Calculated properties

1. aqueous Ga(OH)2(H2O)-PH2 + H3PO4 reaction (Ga–P cleavage, GaP cluster model), no further explicit solvent waters, etchant at 1 M, metal binds the new group first: ωB97M-V/SMD//B3LYP-D4 (remark: this method missed its lab check; includes the metal's uptake of water; the metal may hold too few waters) electronic energy of the reactant complex relative to the isolated reactants -92.7 kJ mol⁻¹, electronic energy change from the isolated reactants to the first TS (gallium–oxygen bond formation and hydrogen transfer) -65.5 kJ mol⁻¹, electronic energy of the first intermediate (bond intact, new non-water ligand on the metal) relative to the separated reactants -108.1 kJ mol⁻¹, Eel(TS2, 3 H transfers) − Eel(separated reactants) -28.3 kJ mol⁻¹, IM2 electronic energy vs. isolated reactants (non-water ligand added to metal, target bond unbroken) -82.8 kJ mol⁻¹, ΔEel(separated reactants → product complex) -75.4 kJ mol⁻¹
2. Si-H bond scission in Si(SiH3)(OH)2-H by HF plus H3O⁺ in aqueous solution (model of silicon), explicit solvation by 3 extra waters, 1 molar etchant in preassociated form, associative channel: ωB97M-V/SMD//B3LYP-D4 (remark: this method missed its lab check) electronic energy of the reactant complex relative to the isolated reactants -36.1 kJ mol⁻¹, ΔE_elec of TS1 (Si–F formation, 3 H transfers) vs. separated reactants -14.0 kJ mol⁻¹, electronic energy of the intermediate adduct with respect to the isolated reactants -65.7 kJ mol⁻¹, electronic energy of the second transition state relative to the separated reactants (Si-H breaks and 2 H transfers) 9.8 kJ/mol, ΔEel(separated reactants → product complex) -132.6 kJ mol⁻¹